First-principles data

* water attack facilitated by H$_{3}$PO$_{4}$(aq) on the SiN_x model cluster Si(NH$_{2}$)(OH)$_{2}$-NH$_{2}$ with rupture of the Si–N bond, 3 further explicit waters, etchant at 1 mol/L, associative path: r²SCAN-D4/SMD//B3LYP-D4 (remark: this method missed its lab check; ωB97M-V's Si-N barriers are far below those from measured etch rates) Gibbs free energy barrier at 25 °C (largest rise from the reactants or any preceding minimum) 30.1 kJ mol⁻¹, log10 of the per-bond transition state theory rate in s⁻¹ at 25 °C in 1 M etchant 7.5
* the aqueous cleavage of the Si-C bond of Si(OH)3-CH3 (a cluster model of a low-k organosilicate) by HF2⁻, 3 further explicit waters, etchant at 1 mol/L, associative path: DLPNO-CCSD(T)/CBS//B3LYP-D4 plus ωB97M-V/SMD solvation (remark: this method missed its lab check; B3LYP-D4 and ωB97M-V disagree, so the saddle may be misplaced) Gibbs free energy barrier at 25 °C (largest rise from the reactants or any preceding minimum) 155.6 kJ mol⁻¹, log10 of the per-bond transition state theory rate in s⁻¹ at 25 °C in 1 M etchant -14.5
* the aqueous cleavage of the Si-O bond of Si(OH)F2-OSiH3 (a cluster model of SiO2) by OH⁻, 3 further explicit waters, etchant at 1 mol/L, associative path: r²SCAN-D4/SMD//B3LYP-D4 (remark: this method missed its lab check) Gibbs free energy barrier at 25 °C (largest rise from the reactants or any preceding minimum) 50.8 kJ mol⁻¹, log10 of the per-bond transition state theory rate in s⁻¹ at 25 °C in 1 M etchant 3.9
* aqueous cleavage of the Si-O bond of Si(CH3)3-OSi(OH)3 (a cluster model of a silylated oxide or low-k film) by water (helped by H3PO4), 3 further explicit waters, etchant at 1 mol/L, direct path with no adduct: ωB97M-V/C-PCM//B3LYP-D4 (remark: this method missed its lab check) Gibbs free energy barrier at 25 °C (largest rise from the reactants or any preceding minimum) 110.0 kJ mol⁻¹, log10 of the per-bond transition state theory rate in s⁻¹ at 25 °C in 1 M etchant -6.5
* aqueous cleavage of the Hf-O bond of Hf(OH)3-OZr(OH)3 (a cluster model of doped or mixed HfO2) by water, 3 further explicit waters, in pure water, hydrolysis: ωB97M-V/C-PCM//B3LYP-D4 (remark: this method missed its lab check; the metal has fewer neighbors than in many solids, so may react far more easily than its film; the metal may hold too few waters; ωB97M-V's barriers on metals are below measured ones; forms with a further bridge, which can be much lower, were left out) Gibbs free energy barrier at 25 °C (largest rise from the reactants or any preceding minimum) 69.1 kJ mol⁻¹, log10 of the Eyring rate constant per bond (s⁻¹) in pure water at 25 °C 0.7
* HF$_{2}$⁻-induced splitting of Si(OH)$_{3}$-OSiH$_{3}$ (SiO$_{2}$ model cluster) at its Si–O bond under aqueous conditions, no further explicit waters, etchant at 1 mol/L, associative path: PBE0-D3(BJ)/SMD//B3LYP-D4 (remark: this method missed its lab check; with so few waters the separated reactants lie too high, so the etchant seems too reactive) Gibbs free energy barrier at 25 °C (largest rise from the reactants or any preceding minimum) 40.8 kJ mol⁻¹, log10 of the per-bond transition state theory rate in s⁻¹ at 25 °C in 1 M etchant 5.6
* aqueous cleavage of the Si-H bond of Si(OSiH3)3-H (a cluster model of silicon's native oxide) by F⁻ with NH4⁺, 3 further explicit waters, etchant at 1 mol/L, its parts already together, associative path: ωB97M-V/C-PCM//B3LYP-D4 (remark: this method missed its lab check; B3LYP-D4 and ωB97M-V disagree, so the saddle may be misplaced) Gibbs free energy barrier at 25 °C (largest rise from the reactants or any preceding minimum) 79.5 kJ mol⁻¹, decadic logarithm of the Eyring–Polanyi rate per bond in s⁻¹ at 25 °C with the pre-formed etchant complex at 1 mol dm⁻³ -1.1
* the aqueous cleavage of the B-N bond of B(OH)2-NHBH2 (a cluster model of boron nitride) by HF2⁻, 3 further explicit waters, etchant at 1 mol/L, associative path: LC-ωPBE-D3(BJ)/SMD//B3LYP-D4 (remark: this method missed its lab check) Gibbs free energy barrier at 25 °C (largest rise from the reactants or any preceding minimum) 66.8 kJ mol⁻¹, log10 of the per-bond transition state theory rate in s⁻¹ at 25 °C in 1 M etchant 1.1
* the aqueous cleavage of the Si-C bond of Si(OH)F2-CH2SiH3 (a cluster model of SiC or SiCO) by HF, 3 further explicit waters, etchant at 1 mol/L, associative path: r²SCAN-D4/SMD//B3LYP-D4 (remark: this method missed its lab check) Gibbs free energy barrier at 25 °C (largest rise from the reactants or any preceding minimum) 131.0 kJ mol⁻¹, log10 of the per-bond transition state theory rate in s⁻¹ at 25 °C in 1 M etchant -10.2
* rupture of the silicon–silicon bond in a Si(SiH$_{3}$)$_{2}$(OH)-SiH$_{3}$ cluster representing silicon by HF together with H$_{3}$O⁺ in aqueous medium, 3 further explicit waters, etchant at 1 mol/L, its parts already together, associative path: ωB97M-V/SMD//B3LYP-D4 (remark: this method missed its lab check) Gibbs free energy barrier at 25 °C (largest rise from the reactants or any preceding minimum) 119.1 kJ mol⁻¹, decadic logarithm of the Eyring–Polanyi rate per bond in s⁻¹ at 25 °C with the pre-formed etchant complex at 1 mol dm⁻³ -8.1
* Si–O bond-breaking step in the wet etching of SiO$_{2}$ (modeled by the Si(OH)$_{2}$F-OSi(OH)$_{3}$ cluster) by aqueous HF with acetic acid, 3 further explicit waters, etchant at 1 mol/L, its parts already together, an alternative to the lowest path found, associative path: PBE0-D3(BJ)/SMD//B3LYP-D4 (remark: this method missed its lab check) Gibbs free energy barrier at 25 °C (largest rise from the reactants or any preceding minimum) 42.6 kJ mol⁻¹
* Si(OH)3-NHSi(OH)3 + H3PO4 reaction in water (Si–N bond breaking, silicon nitride cluster model), associative pathway, 3 additional explicit waters, etchant concentration 1 mol/L: LC-ωPBE-D3(BJ)/SMD//B3LYP-D4 (remark: this method missed its lab check; ωB97M-V's Si-N barriers are far below those from measured etch rates) Gibbs free energy barrier at 25 °C (largest rise from the reactants or any preceding minimum) 37.1 kJ mol⁻¹, log10 of the per-bond transition state theory rate in s⁻¹ at 25 °C in 1 M etchant 6.3
* aqueous Si(OSiH$_{3}$)$_{2}$(OH)-OSiH$_{3}$ + H$_{2}$O$_{2}$ reaction (Si–O cleaved, etchant O–O bond preserved, SiO$_{2}$ cluster model), 3 further explicit waters, etchant at 1 mol/L, an alternative to the lowest path found, associative path: r²SCAN-D4/SMD//B3LYP-D4 (remark: this method missed its lab check) Gibbs free energy barrier at 25 °C (largest rise from the reactants or any preceding minimum) 81.0 kJ mol⁻¹
* the aqueous cleavage of the Si-O bond of Si(CH3)(OH)2-OSi(OH)3 (a cluster model of a low-k organosilicate) by water (helped by H3PO4), 3 further explicit waters, etchant at 1 mol/L, direct path with no adduct: LC-ωPBE-D3(BJ)/SMD//B3LYP-D4 (remark: this method missed its lab check) Gibbs free energy barrier at 25 °C (largest rise from the reactants or any preceding minimum) 84.2 kJ mol⁻¹, log10 of the per-bond transition state theory rate in s⁻¹ at 25 °C in 1 M etchant -2.0
* aqueous cleavage of the B-O bond of [B(OH)F2-OSiH3]⁻ (a cluster model of borosilicate glass) by H3PO4, 3 further explicit waters, etchant at 1 mol/L, an alternative to the lowest path found, direct path with no adduct: r²SCAN-D4/SMD//B3LYP-D4 (remark: this method missed its lab check) Gibbs free energy barrier at 25 °C (largest rise from the reactants or any preceding minimum) 76.2 kJ mol⁻¹
* the aqueous cleavage of the Si-N bond of Si(NH2)2F-NHSiH3 (a cluster model of silicon nitride) by HF2⁻, 3 further explicit waters, etchant at 1 mol/L, associative path: LC-ωPBE-D3(BJ)/SMD//B3LYP-D4 (remark: this method missed its lab check; probably overstates the barrier, as another protonated group would leave first; another path, with a much lower barrier, may be taken instead; ωB97M-V's Si-N barriers are far below those from measured etch rates) Gibbs free energy barrier at 25 °C (largest rise from the reactants or any preceding minimum) 62.2 kJ mol⁻¹, log10 of the per-bond transition state theory rate in s⁻¹ at 25 °C in 1 M etchant 1.9